r2SCAN run on RbBe2AlF8 (space group P-3) finished: magnetic moment = 0.00 Bohr magnetons per atom
r2SCAN+rVV10 run on Co4Ta5Te6 (space group P-3m1) (remark: the magnetic order is undecided) finished: magnetic moment = 0.05 Bohr magnetons per atom
PBE run on B3H3Ti2V (space group P-3m1) finished: magnetic moment = 0.00 Bohr magnetons per atom
HSE06 run on O6Pd2Te (space group P312) finished: magnetic moment = 0.00 Bohr magnetons per atom
PBE run on H3BOF4 (space group Cc) finished: magnetic moment = 0.00 Bohr magnetons per atom
r2SCAN run on CLu2Mn2Si2 (space group C2/m) finished: magnetic moment = 0.00 Bohr magnetons per atom
r2SCAN run on GaNV3 (space group I4mm) finished: magnetic moment = 0.00 Bohr magnetons per atom
vdW-DF-cx run on AgGeBr3 (space group R3c) finished: magnetic moment = 0.00 Bohr magnetons per atom
PBE run on Cu2NdO4 (space group C2/c) (remark: 4f moments left out) finished: magnetic moment = 0.00 Bohr magnetons per atom
r2SCAN+rVV10 run on F4Lu2O2Sr (space group P21/c) finished: magnetic moment = 0.00 Bohr magnetons per atom
PBE run on ordered Na0.5Li0.5SrF3 (space group Fm-3m) finished: magnetic moment = 0.00 Bohr magnetons per atom
r2SCAN run on Cu2Sr (space group P6/mmm) finished: magnetic moment = 0.00 Bohr magnetons per atom
r2SCAN+rVV10 run on calcium bismuthide (Ca3Bi2) (space group R-3c) finished: magnetic moment = 0.00 Bohr magnetons per atom
r2SCAN+U run on CMn2O6Se (space group Pmn21) finished: magnetic moment = 0.00 Bohr magnetons per atom
HSE06 run on AlFO4S (space group Pna21) finished: magnetic moment = 0.00 Bohr magnetons per atom
r2SCAN+U run on La2MnSiF4 (space group P4/nmm) finished: magnetic moment = 0.00 Bohr magnetons per atom